Calculated properties

r2SCAN predicts that Se substituting for Te in Co2PtTe4 (I41/amd) (1 in 16) has a unit cell dimension a of 7.572 Å, a length of lattice vector c of 10.69 Å, an average distance from the dopant site to its 4 nearest neighbors of 2.444 Å and a volumetric strain based on volume per atom of -1.152 %.
r2SCAN gives Sn substituting for Ga (site 1 of 3) in Ga3Al5P7As (R3m) (1 in 9) a unit cell dimension a of 3.901 Å, a length of lattice vector c of 76.32 Å, an average distance from the dopant site to its 4 nearest neighbors of 2.541 Å and a volumetric strain based on volume per atom of 1.074 %.
r2SCAN predicts that Zn-site Al (next to 3 S and 1 Te) in ordered ZnS$_{0.25}$Se$_{0.25}$Te$_{0.5}$ (R3m, no. 160) (1 in 16) has a unit cell dimension a of 4.156 Å, a length of lattice vector c of 40.21 Å, an average distance from the dopant site to its 4 nearest neighbors of 2.458 Å and a volumetric strain based on volume per atom of 1.119 %.
r2SCAN predicts that Mn-site Ti in TaMn$_{4}$Rh (F$\bar{4}$3m, no. 216) (1 in 16) has a unit cell dimension a of 6.676 Å, an average distance from the dopant site to its 6 nearest neighbors of 2.431 Å and a volumetric strain based on volume per atom of 1.861 %.
PBEsol gives Fe-site Co in MnFe$_{2}$ZnN (P4/mmm, no. 123) (1 in 12) a unit cell dimension a of 3.712 Å, a length of lattice vector c of 3.698 Å, an average distance from the dopant site to its 2 nearest neighbors of 1.859 Å and a volumetric strain based on volume per atom of 0.052 %.
r2SCAN gives Sc-site Zr (site 1 of 4) in Y$_{3}$Sc$_{4}$N$_{7}$ (I4mm, no. 107) (25% Zr) a unit cell dimension a of 3.323 Å, a length of lattice vector c of 32.76 Å, an average distance from the dopant site to its 6 nearest neighbors of 2.321 Å and a volumetric strain based on volume per atom of 0.188 %.
r2SCAN gives Cd$_{5}$Zn$_{2}$STe$_{6}$ (P1, no. 1) a unit cell dimension a of 4.475 Å, a b-axis lattice constant of 7.725 Å and a length of lattice vector c of 13.45 Å.
PBEsol gives BeAg2SiTe4 (Fmm2) a unit cell dimension a of 8.269 Å, a b-axis lattice constant of 8.273 Å, a length of lattice vector c of 12.82 Å, a ρ$_{calc}$ of 5.779 g cm⁻³, a nearest-neighbor distance averaged over all atoms of 2.552 Å and an average bond length from Si to its 4 closest atoms of 2.562 Å.
r2SCAN predicts that BeTe (F-43m) has a unit cell dimension a of 16.98 Å. In experiments on it, a = 5.626 Å (sphalerite, 298 K).
r2SCAN gives In$_{6}$N$_{3}$PAs$_{2}$ (P31m, no. 157) a unit cell dimension a of 6.715 Å, a length of lattice vector c of 6.498 Å, a ρ$_{calc}$ of 5.968 g cm⁻³, a nearest-neighbor distance averaged over all atoms of 2.291 Å and an avg. NN distance (In) of 2.240 Å.
r2SCAN+D3(BJ) predicts that Se-site P (site 2 of 6) in HfPt$_{3}$Se$_{6}$Te$_{2}$ (P3m1, no. 156) (1 in 18) has a unit cell dimension a of 3.810 Å, a length of lattice vector c of 22.01 Å, an average distance from the dopant site to its 3 nearest neighbors of 2.410 Å and a volumetric strain based on volume per atom of -1.239 %.
PBEsol predicts that Sc$_{2}$S (P4/nmm, no. 129) has a unit cell dimension a of 3.605 Å, a length of lattice vector c of 9.236 Å, a ρ$_{calc}$ of 3.375 g cm⁻³, a nearest-neighbor distance averaged over all atoms of 2.512 Å and an average bond length from S to its 6 closest atoms of 2.539 Å.
PBEsol predicts that Mg$_{6}$FeO$_{8}$ (Fm$\bar{3}$m, no. 225) has a unit cell dimension a of 8.353 Å.
r2SCAN gives Ir-site Ag (next to 1 Au and 6 La) in La$_{6}$Ir$_{2}$CoAu (R3, no. 146) (1 in 6) a unit cell dimension a of 7.232 Å, a length of lattice vector c of 20.15 Å, an average distance from the dopant site to its 7 nearest neighbors of 3.125 Å and a volumetric strain based on volume per atom of 0.193 %.
r2SCAN predicts that CaSn$_{4}$Se$_{5}$ (Immm, no. 71) has a unit cell dimension a of 4.253 Å, a b-axis lattice constant of 6.015 Å and a length of lattice vector c of 21.33 Å.
PBEsol predicts that Ba$_{2}$Pd$_{4}$Sn$_{3}$Bi (P$\bar{4}$m2, no. 115) has a unit cell dimension a of 4.797 Å and a length of lattice vector c of 10.55 Å.
PBEsol predicts that Ti substituting for La in K3LaF6 (C2/m) (1 in 4) has a unit cell dimension a of 11.36 Å, a b-axis lattice constant of 6.522 Å, a length of lattice vector c of 6.447 Å, an average distance from the dopant site to its 6 nearest neighbors of 1.984 Å and a volumetric strain based on volume per atom of -4.039 %.
r2SCAN gives ordered In$_{0.625}$Al$_{0.375}$Sb (Pm, no. 6) a unit cell dimension a of 7.846 Å, a b-axis lattice constant of 4.535 Å and a length of lattice vector c of 15.04 Å.
r2SCAN predicts that Al-site Zn in IrCuAl$_{2}$ (Fm$\bar{3}$m, no. 225) (1 in 16) has a unit cell dimension a of 5.971 Å, an average distance from the dopant site to its 8 nearest neighbors of 2.597 Å and a volumetric strain based on volume per atom of -0.014 %.
r2SCAN predicts that CdHg7S3Te5 (P1) has a unit cell dimension a of 4.484 Å, a b-axis lattice constant of 7.765 Å and a length of lattice vector c of 15.43 Å.
r2SCAN gives Cs$_{2}$NaNbOF$_{5}$ (I4mm, no. 107) a unit cell dimension a of 6.321 Å.
r2SCAN+D3(BJ) predicts that S-site As in V$_{2}$CS$_{2}$ (R$\bar{3}$m, no. 166) (1 in 14) has a unit cell dimension a of 3.045 Å, a length of lattice vector c of 25.30 Å, an average distance from the dopant site to its 3 nearest neighbors of 2.537 Å and a volumetric strain based on volume per atom of 0.476 %.
PBEsol gives Ti-site Er in c-TiS$_{2}$ (1 in 16) a unit cell dimension a of 9.709 Å, an average distance from the dopant site to its 6 nearest neighbors of 2.633 Å and a volumetric strain based on volume per atom of 2.809 %.
r2SCAN gives HfMnO$_{4}$ (P2/c, no. 13) (remark: not the ground state) a unit cell dimension a of 4.746 Å, a b-axis lattice constant of 5.204 Å and a length of lattice vector c of 5.007 Å.